At the PBEsol level, Cl segregated at the Σ9 (114)[11̄0] symmetric tilt grain boundary in fcc Rh (1.23 nm² per solute atom) (remark: the same calculation in r2SCAN missed its lab check) shows an impurity segregation energy from substitutional solution in bulk rhodium, energetically most favourable site (negative if bound) of -0.83 eV.